Calculated properties

Calculations on Sc(Nb) in WC-type NbN (P-6m2, hexagonal) (1 in 18) with GGA-PBEsol yield a density of states within about 0.4 eV of the Fermi level of 0.277 states/eV per atom.

With r²SCAN+SOC, we obtain for Se(Ag) (q = 0) in V3Ag2S6Se (P31m, trigonal) (36-atom cell) (remark: doubtful: the cells may differ in a second way, such as a distortion that only some of them made, so their differences needn't come from the stated change) a density of states within about 0.4 eV of the Fermi level of 0.482 states/eV per atom.

Calculations on Mn3Ti2Si (P63/mmc, hexagonal) with BLYP yield a density of states within about 0.4 eV of the Fermi level of 1.148 states/eV per atom.

Calculations on rutile VO2 (P42/mnm, tetragonal) with DFT-LDA yield a density of states within about 0.4 eV of the Fermi level of 0.582 states/eV per atom, a spin polarisation near the Fermi level of 67.96 % and a largest spin moment on one atom of 1.091 μB.

Calculations on Mo(Sn) in SnTi3 (Pm-3m, cubic) (1 in 8) with r²SCAN+D3(BJ) yield a density of states within about 0.4 eV of the Fermi level of 1.231 states/eV per atom.

Calculations on v(Mo) (q = 0) in AlMoTiC (P63mc, hexagonal) (32-atom cell) with r2SCAN meta-GGA yield a density of states within about 0.4 eV of the Fermi level of 0.429 states/eV per atom.

Calculations on v(Ti) (q = 0) in W2Ti (I4/mmm, tetragonal) (27-atom cell) with GGA-PBEsol yield a density of states within about 0.4 eV of the Fermi level of 0.982 states/eV per atom.

With MS-PBEl, we obtain for B2 NiAl (Pm-3m) a density of states within about 0.4 eV of the Fermi level of 0.421 states/eV per atom.

Calculations on AlB2-type MgB2 (P6/mmm, hexagonal) with DFT-LDA yield a density of states within about 0.4 eV of the Fermi level of 0.213 states/eV per atom.

With rMS-RPBEl, we obtain for Mo3TiC2N2 (P-6m2, hexagonal) a density of states within about 0.4 eV of the Fermi level of 0.512 states/eV per atom.

Calculations on PdP3 (Im-3, cubic) with r2SCAN meta-GGA yield a density of states within about 0.4 eV of the Fermi level of 0.383 states/eV per atom.

With DFT-LDA, we obtain for C(N) (site 4 of 7) in TiZr2Hf4N7 (R3m, rhombohedral) (14.3% C) a density of states within about 0.4 eV of the Fermi level of 0.312 states/eV per atom.

With optB88-vdW, we obtain for Al4Hf11CaN4 (Cm, monoclinic) a density of states within about 0.4 eV of the Fermi level of 0.527 states/eV per atom.

Calculations on Nb(Ti) in ordered Hf0.75Ti0.25Al2 (R3m, rhombohedral) (1 in 4) with GGA-PBEsol yield a density of states within about 0.4 eV of the Fermi level of 0.431 states/eV per atom.

With DFT-LDA, we obtain for Sc(In) in rock-salt InSe (Fm-3m, cubic) (12.5% Sc) (remark: doubtful: the k-mesh, or the interpolation on it, may be too coarse) a density of states within about 0.4 eV of the Fermi level of 0.397 states/eV per atom.

With vdW-DF2, we obtain for a neutral Se vacancy (site 1 of 3) in TaW3S2Se6 (Pmm2) (24-atom cell) a density of states within about 0.4 eV of the Fermi level of 0.396 states/eV per atom.

Calculations on v(Ag) (q = 0) (5-fold site) in Al4InAg3La2 (P-4m2, tetragonal) (30-atom cell) with r2SCAN meta-GGA yield a density of states within about 0.4 eV of the Fermi level of 0.463 states/eV per atom.

With GGA-PBEsol, we obtain for BiPdDy (F-43m, cubic) (remark: doubtful: the cells may be in different spin or electronic states, so their differences needn't come from the stated change) a density of states within about 0.4 eV of the Fermi level of 2.017 states/eV per atom and a largest spin moment on one atom of 4.744 μB.

Calculations on ordered Zr0.5Ti0.5TaSi4 (Amm2, orthorhombic) with HSE03 yield a density of states within about 0.4 eV of the Fermi level of 0.362 states/eV per atom.

Calculations on Co2Ta (Fd-3m, cubic) with r2SCAN meta-GGA yield a density of states within about 0.4 eV of the Fermi level of 1.008 states/eV per atom, a spin polarisation near the Fermi level of 4.54 % and a largest spin moment on one atom of 1.460 μB.

Calculations on Pd(Au) (site 2 of 2) in Au2RhSc (I-4m2, tetragonal) (1 in 16) with HSE12 yield a density of states within about 0.4 eV of the Fermi level of 0.317 states/eV per atom.

With r2SCAN meta-GGA, we obtain for Ga4Au6Sr (P-6m2, hexagonal) a density of states within about 0.4 eV of the Fermi level of 0.318 states/eV per atom.

Calculations on Cd substituting for Cu in theta-Al2Cu (I4/mcm) (25% Cd) with r2SCAN meta-GGA yield a density of states within about 0.4 eV of the Fermi level of 0.294 states/eV per atom.

Calculations on Nb(Ru) (q = 0) (next to 1 Nb, 3 Ta and 4 Ti) in Ru6NbTa2Ti3 (P-3m1, trigonal) (36-atom cell) with HSE06 hybrid DFT yield a density of states within about 0.4 eV of the Fermi level of 0.421 states/eV per atom.

With r²SCAN+rVV10, we obtain for CrMoC2 (P-3m1, trigonal) a density of states within about 0.4 eV of the Fermi level of 0.477 states/eV per atom.

Calculations on v(Ni) (q = 0) in Al2NiPt (I-4m2, tetragonal) (36-atom cell) with GGA-PBEsol yield a density of states within about 0.4 eV of the Fermi level of 0.271 states/eV per atom.

Calculations on a neutral Ge vacancy (next to 2 Ge, 2 Mo, 3 Si and 3 W) in W2MoGe3Si3 (Cm) (27-atom cell) with GGA-PBEsol yield a density of states within about 0.4 eV of the Fermi level of 0.346 states/eV per atom.

With HSE06 hybrid DFT, we obtain for Re substituting for Mn in MnPdCu4 (F-43m) (1 in 4) a density of states within about 0.4 eV of the Fermi level of 0.323 states/eV per atom, a spin polarisation near the Fermi level of -7.61 %, a net spin moment of the cell of 15.4 μB and a largest spin moment on one atom of 4.505 μB.

With HSE06 hybrid DFT, we obtain for PbZn2Y2 (P4/mbm, tetragonal) a density of states within about 0.4 eV of the Fermi level of 0.378 states/eV per atom.

Calculations on Cu2Te (C2/m, monoclinic) with optB88-vdW yield a density of states within about 0.4 eV of the Fermi level of 0.230 states/eV per atom.

Calculations on Zn(Al) in AlHf2Ge4 (P-4m2, tetragonal) (25% Zn) with HISS yield a density of states within about 0.4 eV of the Fermi level of 0.235 states/eV per atom.

With r2SCAN meta-GGA, we obtain for Bi2SnZn (I-42d, tetragonal) a density of states within about 0.4 eV of the Fermi level of 0.105 states/eV per atom.